DFT results

monoclinic SrAg₂RhF₈ [#10] was studied in r²SCAN, where its formation energy equals -2.19 eV/atom. zincblende ZnSe [#216] was studied in r²SCAN, where its bulk modulus equals 65 GPa. In the lab, ZnSe (F-43m) shows a bulk modulus of 62.5 GPa. Within r2SCAN+rVV10, SmAg(C2O4)(SO4)·2H2O [P21/c] is found to have a formation energy of -1.59 eV/atom. triclinic Na₂Ce₃Br₈ [#1] was studied in r2SCAN+U shifted to the HSE06 gap, where its refractive index at 589 nm (nearly perpendicular to the bc plane) equals 1.70, its refractive index at 589 nm (nearly perpendicular to the ab plane) equals 1.92 and its refractive index at 589 nm (at 9° from b) equals 2.13. Within r²SCAN, tetragonal YScCu₂ [#123] is found to have a colour CIELAB (L*) of 71, a colour CIELAB (a*) of -4, a colour CIELAB (b*) of 10 and a colour CIELAB (C*) of 11. tetragonal ZrGa₂ [#141] was studied in r²SCAN, where its states at the Fermi level per eV per atom of its element (Zr 4d) equals 0.57, its states at the Fermi level per eV per atom of its element (Ga 4s) equals 0.054 and its states at the Fermi level per eV per atom of its element (Ga 4p) equals 0.15. Within r²SCAN, monoclinic La₂PtZn₂ [#12] is found to have a calculated band gap of 0.00 eV. monoclinic C₁₀H₈CaO₁₁Zn [#13] was studied in r2SCAN+rVV10, where its gap slope with pressure equals -21.9 meV/GPa, its calculated gap slope with log volume equals 0.86 eV, its calculated least direct gap slope with log volume equals 0.79 eV and its hydrostatic bulk modulus equals 39.0 GPa. tetragonal Zr₄AgAu₃ [#99] was studied in r²SCAN, where its resistivity times mean free path along worst axis equals 19.0 ×10⁻¹⁶ Ω m². Within r2SCAN+U, KNiP3O9 [R3] is found to have a hole mass (in the ab plane) of 10 m_e and a hole mass (along c) of 14 m_e. Within r²SCAN, rhombohedral Mg₄NiAg₂ [#166] is found to have an absorption of a small sphere in water (400 to 700 nm) of 17 μm²/μm³ and an absorption of a small sphere in water (700 to 1350 nm) of 3.6 μm²/μm³. monoclinic AcGaSe₂ [#11] was studied in r2SCAN+rVV10, where its electrons per atom (filled shells, Se 4p) equals 4.5 and its band centre from the valence band top (filled shells, Se 4p) equals -2.30 eV. MgPd4Ag [C2/m] was studied in r²SCAN, where its mean Bader charge (Mg) equals 1.61 e, its mean Bader charge (Pd) equals -0.38 e and its mean Bader charge (Ag) equals -0.09 e. Within r2SCAN+U, monoclinic LiMo₂O₄ [#15] is found to have a volume of 11.9 Å³/atom. Within r²SCAN, orthorhombic Ba₂InSi [#38] is found to have a resistivity times mean free path along worst axis of 155 ×10⁻¹⁶ Ω m² and a spin polarisation of current of 4 %. tetragonal Sr₃P₂ [#122] was studied in HSE, where its calculated band gap equals 0.62 eV. Within r²SCAN, MgTi2Ir2 [P4/mbm] is found to have a bulk modulus of 175 GPa. tetragonal Cs₄US₅ [#79] was studied in r2SCAN+rVV10, where its hole mass (in the ab plane) equals 6.7 m_e and its hole mass (along c) equals 21 m_e. monoclinic PmTm₃S₆ [#11] was studied in r2SCAN shifted to the HSE06 gap, where its refractive index at long wavelengths equals 2.50, its electronic permittivity equals 6.24, its refractive index at 589 nm equals 2.67, its birefringence at long wavelengths equals 0.024, its birefringence at 589 nm equals 0.037 and its onset of direct absorption at 1 per μm equals 2.47 eV. Within r²SCAN, tetragonal YCo₄ [#139] is found to have a site moments (Y) of -0.22 μB. Within r²SCAN, tetragonal Ta₅Fe₄P₄ [#87] is found to have a plasma frequency of 1.76 eV, a rms Fermi velocity of 1.75 ×10⁵ m/s, a resistivity times mean free path of 31.8 ×10⁻¹⁶ Ω m², a lowest plasma frequency of 1.70 eV, a highest plasma frequency of 1.88 eV and a resistivity times mean free path along best axis of 30.2 ×10⁻¹⁶ Ω m². Within r2SCAN+rVV10, monoclinic TiTeO₃F₂ [#11] is found to have an electron density of states mass of 10 m_e, an effective density of conduction states at 300 K of 8.3e+20 per cm³, a distance to the next conduction band of 0.02 eV, a hole mass of 4.2 m_e, a hole density of states mass of 6.1 m_e and an effective density of valence states at 300 K of 3.8e+20 per cm³. Within r2SCAN+rVV10, rhombohedral Na₂LiNpBr₆ [#146] is found to have an effective density of valence states at 300 K of 5.4e+20 per cm³, a distance to the next valence band of its spin of 0.06 eV and a distance to the valence top of the other spin of 2.13 eV. Rb2MgNp2Se6 [C2/m] was studied in r2SCAN+rVV10, where its energy above hull equals 18 meV/atom, its cohesive energy equals 4.26 eV/atom, its density equals 5.40 g/cm³ and its formation energy with spin-orbit coupling equals -1.571 eV/atom. Within r²SCAN, orthorhombic Y₄NiAu₃ [#25] is found to have a states at the Fermi level per eV per atom of its element (Y 4d) of 0.84, a states at the Fermi level per eV per atom of its element (Ni 3d) of 0.23 and a states at the Fermi level per eV per atom of its element (Au 5d) of 0.043. tetragonal KPrTe₄ [#125] was studied in r2SCAN+rVV10, where its mean Bader charge (K) equals 0.80 e, its mean Bader charge (Pr) equals 1.72 e and its mean Bader charge (Te) equals -0.63 e. tetragonal Cs₂ReBr₅F [#107] was studied in r2SCAN+rVV10 shifted to the HSE06 gap, where its refractive index at long wavelengths equals 1.87, its electronic permittivity equals 3.50, its refractive index at 589 nm equals 1.93, its birefringence at long wavelengths equals 0.102, its birefringence at 589 nm equals 0.128 and its Abbe number equals 17. monoclinic Au₆Zn₅Al [#12] was studied in r²SCAN, where its absorption of a small sphere in water (400 to 700 nm) equals 12 μm²/μm³ and its absorption of a small sphere in water (700 to 1350 nm) equals 2.8 μm²/μm³. Within r2SCAN+rVV10, monoclinic C₄O₂SCl₄ [#15] is found to have a calculated band gap of 2.22 eV. Within r²SCAN, tetragonal Cu₂MnGaS₄ [#121] is found to have a site moments (Cu) of -0.16 μB, a site moments (Mn) of 3.99 μB and a site moments (S) of -0.04 μB. Within r²SCAN, Ba2AlUS6 [Fm-3m] is found to have a mean Bader charge (Ba) of 1.57 e, a mean Bader charge (Al) of 2.39 e, a mean Bader charge (U) of 2.13 e and a mean Bader charge (S) of -1.28 e. Within r2SCAN+rVV10, monoclinic C₆H₆N₄O [#14] is found to have a distance to the next valence band of 0.00 eV.